Computed values

trigonal Sc3Co2Ga2P4 (space group P-3m1) / DFT (PBE) / largest spin moment on one atom 0.000 μB
tetragonal Cu4GeSiO8 (space group I-4) / HSE06 hybrid DFT / largest spin moment on one atom 0.798 μB
ilmenite-type nickel titanium oxide, uniaxially strained by +2.4% along [1-100] / DFT (PBE) / largest spin moment on one atom 1.529 μB / energy relative to the unstrained cell 3.756 meV/atom / uniaxial stress, positive in tension 5.044 GPa [measured: unstrained NiTiO3 (trigonal, R-3): ordered moment = 2.2 μB (for Ni, 4.2 K)]
Sr2RuBiO6 (space group P4/mmm) / DFT (PBE) (remark: doubtful) / largest spin moment on one atom 1.842 μB
triclinic LiCoP2O7 (space group P1) / PBE+U / largest spin moment on one atom 3.160 μB
monoclinic Mg2NiZn7O10 (space group Cm) / r2SCAN meta-GGA / largest spin moment on one atom 1.630 μB
spinel CdCr2Se4 (space group Fd-3m), +2% uniaxial strain along [111], other dimensions held / DFT (PBE) / largest spin moment on one atom 3.025 μB / energy relative to the unstrained cell 2.940 meV/atom / uniaxial stress, positive in tension 2.127 GPa
rhombohedral CoNiTi2O6 (space group R3), uniaxially strained by +1% along [0001] / DFT (PBEsol) / largest spin moment on one atom 2.501 μB / energy relative to the unstrained cell 0.518 meV/atom / uniaxial stress, positive in tension 1.976 GPa / density of states within about 0.2 eV of the Fermi level 0.697 states/eV per atom / spin polarisation near the Fermi level -100 %
monoclinic EuNi8Ge3 (space group C2/c) / PBE+U / largest spin moment on one atom 6.660 μB
calcite-type chromium(III) borate, opposite spins on successive (0001) layers / PBE+U / largest spin moment on one atom 2.897 μB
triclinic CuH4CoO4 (space group P-1), uniaxially strained by -0.8% along [100] / rVV10 / largest spin moment on one atom 2.553 μB / energy relative to the unstrained cell 0.096 meV/atom / uniaxial stress, positive in tension -0.525 GPa
tetragonal Mn2Cu3Ni3 (space group P4mm), lattice parameters set to Mn2Pt3Ni3 values / DFT (PBEsol) / largest spin moment on one atom 3.553 μB